Simulation summary

| Compound | Symmetry | System | Functional | Result |
|---|---|---|---|---|
| Mg0.75Cd0.25GeAs2 | I-42d, #122 | randomly mixed alloy | r2SCAN+rVV10 | average nearest-neighbor distance d(Cd–As) 2.64 Å; average nearest-neighbor distance d(Mg–As) 2.61 Å |
| Cu2Zn0.5Mg0.5SiSe4 | Pmn2_1, #31 | randomly mixed alloy | r2SCAN meta-GGA | average nearest-neighbor distance d(Zn–Se) 2.49 Å; average nearest-neighbor distance d(Mg–Se) 2.58 Å |
| Sr0.5Ba0.5Gd2O4 | Pnma | random alloy | r2SCAN meta-GGA | average nearest-neighbor distance d(Sr–O) 2.74 Å; average nearest-neighbor distance d(Ba–O) 2.81 Å |
| Ni0.75Fe0.25WO4 | P2/c | random alloy | r2SCAN+U | average nearest-neighbor distance d(Ni–O) 2.07 Å; average nearest-neighbor distance d(Fe–O) 2.11 Å |
| Ta0.5Nb0.5As | I4_1md, #109 | randomly mixed alloy | r2SCAN meta-GGA | average nearest-neighbor distance d(Nb–As) 2.62 Å; average nearest-neighbor distance d(Ta–As) 2.62 Å |
| La0.5Y0.5NbO4 | C2/c | random alloy | r2SCAN meta-GGA | average nearest-neighbor distance d(La–O) 2.48 Å; average nearest-neighbor distance d(Y–O) 2.38 Å |
| GaAlO3 | R-3c, #167 | randomly mixed alloy | r2SCAN meta-GGA | average nearest-neighbor distance d(Ga–O) 1.99 Å; average nearest-neighbor distance d(Al–O) 1.93 Å |
| Fe0.75Ni0.25TiO3 | R-3, #148 | randomly mixed alloy | r2SCAN+U | average nearest-neighbor distance d(Ni–O) 2.10 Å; average nearest-neighbor distance d(Fe–O) 2.14 Å |